First-principles data

Q: What does HSE06-D3(BJ)//r²SCAN+rVV10 with a CCSD(T) cluster correction give for the etch step (*O)3Si(OH) + HF(g) + H2O(g) → (*O)3SiF + H2O(g) + H2O(g) (HF replacing OH, with H2O as the proton's relay) on amorphous SiO2 surface with 1.4 free OH/nm² (Si center with Si-O distances of 1.62, 1.63, 1.65 and 1.66 Å before reaction, 1.62 Å bond cleaved, 1.45 nm² simulation cell) (remark: r2SCAN+rVV10 missed its lab check on barriers; one patch of a glass that a learned potential made; one site of one small amorphous model; the surface is metastable, as it has a lower form)?
A: The intrinsic activation barrier (referenced to the adsorbed reactants) is 0.81 eV, the transition-state energy relative to the separated reactants is -0.34 eV, the reverse activation barrier with respect to the adsorbed final state is 0.71 eV and the overall barrier height (greatest energy of any state above any preceding one, desorption steps included) is 0.81 eV.

Q: What does LAK on r²SCAN geometries give for an O atom (bonded to 2 In and 1 Ga; 2.74 Å from the defect) at an O vacancy holding one H (charge -1; as H on metal; the missing O was bonded to 2 In, 1 Ga and 1 Zn; nearest metals Zn at 2.0 Å, In at 2.2 Å, In at 2.3 Å, Ga at 2.5 Å and Ga at 3.3 Å) in amorphous In-Ga-Zn oxide (In:Ga:Zn = 4:1:1) (remark: such values missed their lab check; a learned potential made the glass; it may ionize in a larger cell; metals trap two of the electrons, and in HSE06 such forms are almost never as stable as charge +1)?
A: The ¹⁷O quadrupolar coupling constant C_Q is 4.43 MHz.

Task: estimate the PBEsol on r²SCAN geometries result for vacancy-mediated cadmium diffusion in HfC (No. 225) (replacing carbon, with a carbon-site vacancy as its partner) (remark: not checked against measurements; activation energies built on it missed their lab check).
Answer: migration energy for three-dimensional diffusion 3.70 eV and highest saddle-point energy for solute jumps, relative to the most stable solute–vacancy pair 2.40 eV

Task: estimate the r²SCAN result for an O atom (bonded to 4 In at 2.14 to 2.41 Å) in amorphous In-Ga-Zn oxide (In:Ga:Zn = 3:1:1) (defect-free, quenched sample 6) (remark: such values missed their lab check; a learned potential made the glass).
Answer: ¹⁷O quadrupolar coupling constant C_Q 3.43 MHz and asymmetry parameter of the nuclear quadrupole interaction 0.87

Q: What does ωB97X-D3(BJ) give for the protolytic ligand substitution of AlH(CH3)2(g) with CH3C(O)OH(g) that produces Al(CH3C(O)O)(CH3)2(g) and releases H2(g)?
A: The newly formed Al–O bond distance in product 1 is 1.92 angstrom, the Mayer bond order of the new Al-O bond in the first product is 1.21, the Hirshfeld atomic charge of aluminum in product 1 is 0.55 e, the length of the new H-H bond in the second product is 0.76 angstrom and the MBO of the newly formed H–H bond in the second product is 1.00.

Task: estimate the PBEsol result for Co grain-boundary diffusion in the Σ = 11 (113)[1-10] symmetric tilt GB of FCC Ir (remark: the same calculation in r2SCAN missed its lab check).
Answer: Co_Ir–V_Ir pair migration barrier along [1-10] 1.41 eV and Co_Ir–V_Ir pair migration barrier along [33-2] 2.46 eV

Q: What does rev-vdW-DF2 give for the band of the symmetric Mo-C stretch of C bonded to Mo and O (mixed with the skeletal bend at C bonded to Mo and O; one mode per cell) at the reacting site after the step Mo(CO)6 → Mo(CO)5* + CO* on pristine Cu(111) (in-plane cell area of 0.9 nm²) (remark: the product may have lower forms)?
A: The average bond length for the stretching mode is 2.019 angstrom.

Q: What does ωB97M-V/SMD//B3LYP-D4 give for the third transition state in the aqueous cleavage of the Si-Ge bond of Si(OH)2-Ge on an edge of a ten-atom cage cut from silicon and capped with H, as on a (100) face, with Si elsewhere (a cluster model of SiGe) by HF2⁻ (3 further explicit waters, etchant at 1 mol/L, associative path; at this point: H transfer)?
A: The intrinsic atomic orbital (IAO) charge on the Si center is 1.59 e and the leaving Ge atom charge (IAO) is -0.28 e.

Q: What does rev-vdW-DF2 give for the transition state for diffusion of O into the N-terminated ε-TaN(10-11) surface (4.8 O/nm² (4/cell), weakest-bound adatom, surface ↔ subsurface (≤ 2.15 Å deep), most stable site of each, rest on the surface) (remark: the saddle leads to a state with a displaced host atom; the saddle leads to a state with another adatom moved)?
A: The height of O relative to the top atomic plane of the clean surface is 0.10 angstrom, the O–Ta NN distance is 1.97 angstrom, the O–N NN distance is 2.34 angstrom, the nearest-neighbor O–O distance between this atom and the rest of the layer is 2.79 angstrom and the O Bader charge is -1.08 e.

Q: What does r²SCAN give for an O atom (bonded to 1 Ga and 2 Zn at 1.83 to 2.02 Å) in amorphous GaZnO_x (Ga/Zn = 1/5) (pristine structure from quench run 6) (remark: such values missed their lab check; a learned potential made the glass; the sign means little, as η is near 1)?
A: The ¹⁷O quadrupolar coupling constant C_Q is -3.82 MHz and the asymmetry parameter of the nuclear quadrupole interaction is 0.91.

Task: estimate the PBEsol ΔSCF on r²SCAN+rVV10 geometries result for an O atom (bonded to C, and to Hf of the surface; O-C 1.27 Å, O-surface Hf 2.26 Å) of intact adsorbed Co(CO)3(NO) on hydroxylated (-111) surface of monoclinic HfO2 with 2.3 terminal and 2.3 bridging OH groups per nm² (coverage 0.76 × 10¹⁴ cm⁻²) (remark: not checked against measurements; a bond of the surface opens).
Answer: O 1s core-electron binding energy shift (ΔCEBE) relative to O bound to C in an isolated Co(CO)3(NO) molecule -3.46 eV

Task: estimate the r²SCAN+rVV10 on rescaled rev-vdW-DF2 geometries result for Sn_Ru in Ru(10-11) (site depth 4.4 Å) (remark: the same calculation in rev-vdW-DF2 missed its lab check on pure metals).
Answer: formation energy of substitutional Sn on the Ru site (relative to bulk solid α-Sn and Ru) 0.68 eV

Task: estimate the r²SCAN result for an O atom (bonded to 3 In at 2.06 to 2.14 Å) in amorphous InZnO_x (In/Zn = 2/1) (pristine structure from quench run 8) (remark: such values missed their lab check; a learned potential made the glass).
Answer: ¹⁷O quadrupolar coupling constant C_Q 4.92 MHz and asymmetry parameter of the nuclear quadrupole interaction 0.63

Q: What does PBEsol with a finer k-mesh on r²SCAN+rVV10 geometries give for a ferroelectric o-phase (Pca21) ZrO2 (001) layer between two grounded Mo (110) contacts (8 cation planes thick, bcc Mo strained to fit the film, abrupt single-domain model, polarization counted from cubic fluorite, with 1/2 N added for each outermost cation at its top interface) (remark: not checked against measurements)?
A: The energy difference between the two polarisation directions (upward minus downward) is 0.06 J/m2.

Task: estimate the TASK result for C on N's site with added H near the interface of Al2O3 on GaN(0001) (1.5 Å into the GaN from interface 1, the Ga face, (0001), of GaN against Al2O3) (remark: one site in one model; shallow levels aren't counted; its depth differs with its charge).
Answer: preferred charge state in the p-type limit (Fermi level at the GaN VBM) 1 e and thermodynamically stable charge state at EF = E_CBM in GaN 0.00 e

Task: estimate the r²SCAN+rVV10 result for a free-standing (100) film of 6 cation layers cut from rutile (P42/mnm) SnO2 (2×1 cell, with 1 × (3 O replaced by 2 N) on each face per 30 Å² cell) (remark: not checked against measurements).
Answer: σ_surf along the 6.40 Å cell vector (tension-positive convention) -0.21 N/m, surface stress perpendicular to the 6.40 Å cell edge (tensile positive) -1.75 N/m and unsigned shear surface stress along the cell's 6.40 Å side 0.00 N/m

Task: estimate the r²SCAN+rVV10 result for Ag_5/RuO2(110) (clean surface) (unreacted with the surface) (remark: this method missed its lab check; the slab's magnetism may be an artefact).
Answer: energy difference between heaped or upright and flat-lying structures (former minus latter) -0.17 eV

Q: What does RPBE//rev-vdW-DF2 give for CH3N(CH3)CH2C(CH3)O(ads) → CH3N(CH3)CHC(CH3)O(ads) + H(ads) on Al/Cu-terminated η2-CuAl(001) in the b < c < a axis setting (remark: a much lower path may exist)?
A: The forward activation barrier from the adsorbed reactant is 1.21 eV and the transition-state energy relative to the gas-phase reactant is -0.11 eV.

Task: estimate the PBEsol on HSE06 geometries result for Hf on Y's site next to Zr on Y's site in cubic Y2O3 (Ia-3) (charge +1, spin 1/2, on the Y site with 6 O at a mean 2.28 Å and the Y site with 6 O at a mean 2.28 Å, about C1 symmetry, nucleus: Y with 6 O at 2.24 to 2.36 Å, 3.83 Å from the atom with the most spin) (remark: hardly checked against measurements for such a metal; the isotropic part lacks core polarization).
Answer: ⁸⁹Y isotropic hyperfine coupling constant -8.33 MHz and A_dip(⁸⁹Y) (A∥ = A_iso + 2A_dip) -1.66 MHz

Q: What does transition-state theory with Eckart tunneling on ωB97M-V//ωB97X-D3(BJ) give for the gas-phase protolysis BBr3 + CH3SH → BBr2SCH3 + HBr (remark: this method missed its lab check on rates)?
A: The log10 k at 100 °C (high-pressure limit, k in cm³ molecule⁻¹ s⁻¹) is -21.2, the log10 k at 200 °C (high-pressure limit, k in cm³ molecule⁻¹ s⁻¹) is -19.7, the log10 k at 300 °C (high-pressure limit, k in cm³ molecule⁻¹ s⁻¹) is -18.7 and the log10 k at 400 °C (high-pressure limit, k in cm³ molecule⁻¹ s⁻¹) is -18.0.

Q: What does r²SCAN give for a Zn atom (bonded to 5 O; 3.77 Å from the defect) at interstitial H (charge -1; as H on metal; nearest metals Zn at 1.6 Å, Zn at 1.9 Å, Ga at 2.5 Å, Zn at 2.6 Å and Ga at 3.0 Å) in amorphous In-Ga-Zn-O (In:Ga:Zn = 1:1:2) (remark: such values missed their lab check; a learned potential made the glass; usually not the lowest form at this charge; the sign means little, as η is near 1)?
A: The ⁶⁷Zn quadrupolar coupling constant C_Q is -12.2 MHz and the asymmetry parameter of the nuclear quadrupole interaction is 0.92.

Q: What does HSE06 give for aluminum on the silicon site complexed with phosphorus on the silicon site (AlSi–PSi) in hafnon (HfSiO4) (charge -1, spin 1/2, about C1 symmetry, nucleus: Hf with 8 O at 2.10 to 2.27 Å, 3.49 Å from the atom with the most spin) (remark: this charge is never the stable one)?
A: The net spin within the atom's Voronoi cell is 0.008 electrons and the atomic d spin population ρd (PAW sphere) is 0.008 electrons.

Q: What does ωB97M-V//ωB97X-D3(BJ) give for the gas-phase dissociative ionization e⁻ + Pt(MeCp)HMe2 → Pt(MeCp)HMe⁺ + CH3 + 2 e⁻ (remark: not checked against measurements)?
A: The 0 K thermochemical threshold energy is 9.23 eV.

Task: estimate the DD-PBE0 on HSE06 geometries result for lithium on the zinc site complexed with sulfur on the oxygen site (LiZn–SO) in zincite (ZnO) (charge 0, spin 1/2, about Cs symmetry, nucleus: Zn with 3 O at 1.93 to 1.95 Å and 1 S at 2.30 Å, 2.3 Å from the atom with the most spin) (remark: this charge is never the stable one).
Answer: CQ(⁶⁷Zn) 21.4 MHz and net spin within the atom's Voronoi cell 0.016 electrons